Computed values

When gaseous Pt(CO)3(SMe2) (name: tricarbonyl(dimethyl sulfide)platinum) is calculated with binary-encounter-Bethe (BEB) theory on G0W0 levels//ωB97X-D3(BJ) (remark: not checked against measurements), the total electron-impact ionization cross section at the peak is 26.4 Å² and the electron kinetic energy at the ionisation cross-section peak (E<sub>peak</sub>) is 78 eV. We ran LAK ΔSCF on r2SCAN geometries on a Hf atom (bonded to 6 O at 2.01 to 2.74 Å and 1 W at 3.22 Å; 2.0 Å from the defect's centre; 2.6 Å into the monoclinic HfO2(010) from the electrode's outer plane) at an O vacancy (1.9 Å into the monoclinic HfO2(010) from the electrode's outer plane) in a stack of monoclinic HfO2(010) between W(110) electrodes with 5.6 more O per nm² (remark: atoms' shifts narrowly missed their lab check; one small model of the interface; a final state screened by an electron from the metal, up to 1 eV under the poorly screened one; the frozen core made Hf's shifts 21% too large in test molecules) and found that its ΔE<sub>B</sub>(Hf 4f) relative to the same atom in the defect-free system is -0.05 eV. We ran r2SCAN-D4//ωB97X-D3(BJ) on the gas-phase dissociation Cr(CO)4(SMe2) → Cr(CO)3(SMe2) + CO (remark: not checked against measurements) and found that its dissociation energy at 0 K is 1.96 eV. We ran r2SCAN+rVV10//rev-vdW-DF2 on the reaction Cu(P(CH3)3)(Cp)* → Cu(P(CH3)3)* + (Cp)* on Al-terminated θ-CuAl2(001) precovered with 16.4 H per nm² (1.83 nm² cell) (remark: the same calculation in rev-vdW-DF2 missed its lab check on clean surfaces' barriers; the saddle has no imaginary mode on a rigid slab; the surface itself rearranges; may include a further rebuilding of the surface) and found that its coverage-induced shift of the transition-state energy from its clean-surface value, both relative to the gas phase is 0.86 eV. When the etch step *AsH2 + *AsH → *As + AsH3(g) (AsH3 forming from AsH2 and a neighbouring AsH; once the site has reacted with 3 HF) on bare GaAs(110) (1.35 nm² cell) is calculated with rev-vdW-DF2//r2SCAN+rVV10 (remark: not checked against measurements; the initial surface may have a lower form; the product's form varies between like surfaces; the reference surface relaxed to a lower form), the reaction energy to separated products is 1.10 eV and the energy of reaction to the adsorbed products, before desorption is 0.26 eV. When a C atom (in C2H5Zn; bonded to 3 H and C) of the adsorbed product of the step ZnEt2 → ZnEt* + Et* on adsorbate-free Ni(111) (coverage 1.20 per nm²) is calculated with RPBE ΔSCF on r2SCAN+rVV10 geometries (remark: its lab check passed, but had no case like this; the product may have lower forms; the hole is probably overscreened in this small cell; a charge-transfer final state, so the main line may lie higher), the C 1s core-level binding energy relative to E<sub>F</sub> (calibrated against one experimental peak) is 284.36 eV. We ran HSE06 on r2SCAN geometries on the Sb primary knock-on atom (PKA) in cubic aluminum antimonide (space group F-43m) (bonded to 4 Al, 144-atom cell at 0 K, kicked about 3° off [100], 52° from pointing at a bonded neighbour, on a line that passes 2.0 Å from the Al atom 4.7 Å ahead, one trajectory after a recoil of 13.1 eV) (remark: not checked against measurements) and found that its highest potential energy of any trajectory frame, referenced to the ideal crystal is 11.23 eV. We ran HSE06 on a phosphorus-for-silicon substitution (P<sub>Si</sub>) in orthorhombic disilicon dinitride oxide (space group Cmc2<sub>1</sub>) (net spin 0 μB at charge +1 and 1 μB at charge 0) (remark: one charge is never the lowest (negative U); such values missed their lab check) and found that its reorganisation energy λ for q = +1, starting at the q = 0 equilibrium geometry is 2.84 eV, its Huang–Rhys factor in charge state +1, starting from the geometry of charge state 0 is 54, its effective phonon frequency ħΩ for charge state +1 in the +1/0 configuration coordinate diagram is 50 meV, its effective phonon frequency ħΩ for charge state 0 in the +1/0 configuration coordinate diagram is 49 meV and its luminescence band width at 0 K for capture of a hole by the defect with charge 0 is 0.86 eV. When SiHI<sub>3</sub>(ads) → SiI<sub>3</sub>(ads) + H(ads) on CoSi<sub>2</sub>(110) with mixed Co/Si termination is calculated with rev-vdW-DF2 (remark: it probably has a faster way to split; the saddle is mainly another motion than the bond's breaking), the transition-state Si–H bond length for the bond being broken is 1.55 Å, the abs(ν<sub>imag</sub>) at the TS, rigid slab is 22 cm⁻¹, the net Bader charge of the adsorbate at the transition state is -0.03 e and the E<sub>ZPE</sub>(TS) − E<sub>ZPE</sub>(IS) is -0.03 eV. We ran optB86b-vdW on r2SCAN geometries on gallium diffusing interstitially in tetragonal N3 Ta4 (space group I4/mmm) (vacancy-ordered rock-salt structure) (remark: not checked against measurements; a lower path may be missing) and found that its barrier to migration parallel to the (001) plane is 4.47 eV, its upper bound on the migration barrier for three-dimensional diffusion is 5.08 eV and its transition-state solution energy of Ga, highest saddle, vs. elemental bulk Ga is 8.81 eV. When interstitial Cl in rhombohedral LaAlO3 (space group R-3c) (in the growth that favours it most, with chemical potentials relative to the elements of -1.27 eV for Cl) is calculated with r2SCAN with HSE06 band edges (remark: a lower state may be missing; not converged with the cell's size; not checked against measurements), the E<sub>f</sub>(q = 0, E<sub>F</sub> = E<sub>VBM</sub>) is 8.37 eV. When random substitution of ruthenium by cobalt in hexagonal ruthenium (space group P6<sub>3</sub>/mmc) (12.0 per 100 lattice sites, begun with parallel moments) is calculated with PBEsol, the atomic RMSD from ideal lattice sites is 0.03 Å and the ε<sub>max</sub>, largest principal strain against the volume-matched perfect crystal, in any cell, ±2 pp is 0.1 %. We ran HSE06 ΔSCF on r2SCAN geometries on the silicon-vacancy pair (Si<sub>In</sub>–V<sub>In</sub>) in CuAu-I ordered InGaAs<sub>2</sub> (space group P-4m2) (In and Ga in alternate (001) planes (the real alloy is mostly random), charge -2, atom: As with 2 Ga at 2.45 Å and 1 In at 2.61 Å, 2.2 Å from the defect) (remark: such values missed their lab check; one k-point can split like atoms by about 0.3 eV) and found that its ΔE<sub>B</sub>(As 3d) relative to the perfect crystal is -0.98 eV. When the band of the symmetric N-C stretch of CH3 bonded to N (one mode per cell) at the reacting site before the step O-H* + (O)2Hf(C5H5)(NMe2)* → (O)3Hf(C5H5)* + HNMe2 (earlier: HfCp(NMe2)3 binds at O-H and loses NMe2 as HNMe2, then the grafted group loses NMe2 as HNMe2 to another O-H) on amorphous SiO<sub>2</sub> with 4.1 OH/nm² (1.5 nm² cell) is calculated with r2SCAN+rVV10 (remark: such values missed their lab check in r2SCAN+rVV10; one small patch, and a learned potential made the glass), the harmonic wavenumber is 968 cm⁻¹ and the harmonic frequency with H replaced by D is 838 cm⁻¹. When an extra Sb atom in phosphosilicate glass with one P to eight Si (charge +2, Fermi level at mid-gap, mean over cells' lowest sites) is calculated with HSE06 on r2SCAN geometries (remark: not checked against measurements; the glass is a bond-switching model), the dissolution energy with respect to a free Sb atom is 1.06 eV. When a Ga atom (bonded to 5 O at 1.88 to 2.15 Å) in amorphous In-Ga oxide (In:Ga = 2:1) (defect-free, quenched sample 7) is calculated with r²SCAN (remark: such values missed their lab check; a learned potential made the glass), the nuclear quadrupole coupling constant C_Q of ⁷¹Ga is 22.6 MHz and the asymmetry parameter of the nuclear quadrupole interaction is 0.72.